According to TPSS, Ag₄SiGeS₆ (space group Cm) (at 4 GPa) has a hole mass (harmonic mean over directions) of 0.887 m_e.